formula & space group & functional & theoretical E$_{g}$ (with SOC) [eV] \\
\hline
Pb2SbAt & R-3m & r²SCAN+rVV10 & 0.00 \\
La2Pt9Ga16 & Immm & r²SCAN & 0.00 \\
Hf$_{7}$TiO$_{16}$ (hafnium titanium oxide) & P$\bar{1}$ & HSE06 & 4.57 \\
Pd$_{2}$HfGe (palladium hafnium germanide) & Cmcm & r²SCAN & 0.00 \\